Simulation summary

According to DFT-HSE06, nitrogen substituting for oxygen in amorphous InGaZnO4 with a low density of 5.24 g/cm³ (O site, d(O–Ga) = 1.86, 1.90 Å and d(O–Zn) = 2.03, 2.27 Å in the pristine structure) (remark: a learned potential made the glass; not checked against measurements, and a related check on crystals missed; a single hole may be bound too weakly; one site in one model; includes a lasting rearrangement of the glass) has an effective Hubbard correlation energy U of the defect of 0.20 eV.